Crystal  Space group  System  Method  Ionization potential [eV]
Ag₂MgSnSe₄  I-4  (001) face, terminated by a half-occupied layer of AgMg, with 2 Se beneath, from the bulk band edges  HSE06  6.52
K3CeP2S8  P21/c  (12-1) surface, ending in K4S2 over K2Ce2S10, from the bulk band edges  r2SCAN+rVV10  4.01